Calculated properties

At the DFT (LDA) level, monoclinic Ag5Sn intermetallic in No. 5 (remark: doubtful: it includes the strain energy of another functional's geometry) shows an enthalpy of formation of 0.00 eV per atom.
According to SevenNet-0 (machine-learned potential), tetragonal ClSTb in No. 129 has an elastic stiffness c44 of 26.33 GPa, a Poisson's ratio (Hill) of 0.327, an aggregate compressional wave velocity V_P of 4.479 km s⁻¹, a v_t (polycrystal) of 2.270 km s⁻¹ and a Debye temperature from elastic wave velocities of 274.2 K.
At the PET-MAD-S 1.6 (machine-learned potential) level, C15 TaV2 (biaxial ε_∥ = -0.8%, (111) plane) (remark: without LO-TO splitting) shows an ω_max(Γ) of 330 cm-1.
According to DFT (r2SCAN), tetragonal Ti2NbAu intermetallic in No. 123 (fixed Zr2NbAu cell) has a D(E) averaged from about 0.2 eV below to about 0.2 eV above E_F of 1.206 states/eV per atom and a mean carrier speed at the Fermi energy of 3.058 10⁵ m/s.
According to PET-MAD-S 1.6 (machine-learned potential), trigonal MoW2Ru9 intermetallic in No. 164 has a lowest zone-centre optic mode frequency (negative when imaginary) of 71.90 cm-1.
At the DFT (r2SCAN) level, monoclinic AsIn4NPSb in No. 8 (remark: without LO-TO splitting) shows an ω_max(Γ) of 494 cm-1.
According to hybrid DFT (HSE06), hexagonal yttrium vanadium nitride (YVN2) in No. 194 has an elastic stiffness c33 of 590.6 GPa, an elastic stiffness c44 of 149.6 GPa, a Poisson's ratio (Hill) of 0.232, an aggregate compressional wave velocity V_P of 8.351 km s⁻¹, a v_t (polycrystal) of 4.932 km s⁻¹ and a Debye temperature from elastic wave velocities of 733.9 K.
According to DFT (r2SCAN), monoclinic La4O2S3Te in No. 8 has a direction-averaged hole mass m_h (harmonic mean) of 0.592 m_0, a frequency of the highest optical mode at Γ in the computed cell of 448.2 cm-1 and a ΔE_mix vs. Ibam La2OS2 and Ibam La2OTe2 of 43.76 meV atom⁻¹.
According to r2SCAN+SOC, tetragonal YPt4CuGa2 intermetallic in No. 123 has a D(E) averaged from about 0.2 eV below to about 0.2 eV above E_F of 0.372 states/eV per atom.
At the DFT-PBEsol level, orthorhombic MoPt2 intermetallic in No. 71 (-1% axial strain in the [100] direction) shows a D(E) averaged from about 0.2 eV below to about 0.2 eV above E_F of 0.607 states/eV per atom, a mean carrier speed at the Fermi energy of 5.377 10⁵ m/s, an E(ε) − E(0) of 1.845 meV atom⁻¹ and a stress along the uniaxial loading direction (positive for tension) of -4.136 GPa.
At the RPA@PBEsol level, trigonal manganese aluminum germanide (Mn2Al2Ge) in No. 164 (remark: doubtful: it includes the strain energy of another functional's geometry) shows an enthalpy of formation of -0.16 eV per atom.
Measurements on MgCN2 (R-3m) find a formation enthalpy of -252.3 kJ/mol. According to r2SCAN+rVV10, rhombohedral magnesium carbodiimide in No. 166 has an enthalpy of formation of -0.81 eV per atom.
At the MS2 level, tetragonal AcAgOTe in No. 129 shows a direction-averaged hole mass m_h (harmonic mean) of 0.352 m_0.
According to hybrid DFT (HSE06), orthorhombic hafnium carbide (Hf3C) in No. 71 has a computed band gap of 0.00 eV.
At the DFT-PBEsol level, tetragonal AsBaHHg in No. 129 shows a D(E) averaged from about 0.2 eV below to about 0.2 eV above E_F of 0.136 states/eV per atom.
According to DFT-PBEsol, Mg5SSe4 in I4/mmm (-0.75% biaxial strain in the (001) plane) (remark: without LO-TO splitting) has an ω_max(Γ) of 312 cm-1.
At the r2SCAN+D3(BJ) level, monoclinic ordered WS1.5Te0.5 in No. 6 shows a lattice parameter a of 5.605 Å, a b-axis length of 3.257 Å, a cell parameter along the c axis of 6.833 Å, a mass density of 8.164 g cm⁻³, an average nearest-neighbor distance ⟨d_NN⟩ of 2.454 Å and a β angle of the conventional unit cell of 105.4 deg.
According to DFT-PBEsol, SrPb4SeS4 in Imm2 has a volume of 26.5 Å^3/atom.
At the DFT (r2SCAN) level, tetragonal HfAuIn intermetallic in No. 129 shows a volume of 21.1 Å^3/atom.
At the SevenNet-l3i5 (machine-learned potential) level, tetragonal ZrAgCu intermetallic in No. 107 (remark: without LO-TO splitting) shows an ω_max(Γ) of 193 cm-1.
According to HSEsol, tetragonal CGe3Pb4 in No. 115 (+3% biaxial strain parallel to (001), zero out-of-plane strain) has a computed band gap of 0.00 eV.
At the hybrid DFT (HSE06) level, Sn3NbGa2N2 in P3m1 shows a D(E) averaged from about 0.2 eV below to about 0.2 eV above E_F of 0.328 states/eV per atom.
According to vdW-DF-cx, VTi2SiC4 in P3m1 (-1% uniaxial strain along [11-20]) has a computed band gap of 0.00 eV.
At the PET-OMat-S (machine-learned potential) level, orthorhombic manganese iron silicide (Mn2FeSi) in No. 47 shows a volume of 10.9 Å^3/atom.
At the revTPSS level, cubic ScZrZn2 intermetallic in No. 225 shows a computed band gap of 0.00 eV.
At the DFT-PBEsol level, M'-lutetium orthotantalate in No. 13 shows an enthalpy of formation of -3.32 eV per atom.
At the BEEF-vdW level, tetragonal Mo2RuIr5Al4 intermetallic in No. 139 (-0.8% axial strain in the [100] direction) shows a D(E) averaged from about 0.4 eV below to about 0.4 eV above E_F of 0.330 states/eV per atom.
According to r2SCAN+rVV10, RuTe5 in Cmmm (at 1.5 GPa) has a volume of 27.2 Å^3/atom.
According to DFT-PBEsol, tetragonal lanthanum nickel arsenide (LaNiAs) in No. 109 has a computed band gap of 0.00 eV.
At the SevenNet-0 (machine-learned potential) level, NaMgBN2 in I-4m2 shows a volume of 15.2 Å^3/atom.
According to AM05, tetragonal HfAu intermetallic in No. 123 has a computed band gap of 0.00 eV.
At the SCAN+rVV10 level, Ca2AgPt3 in R-3m shows a D(E) averaged from about 0.2 eV below to about 0.2 eV above E_F of 0.534 states/eV per atom.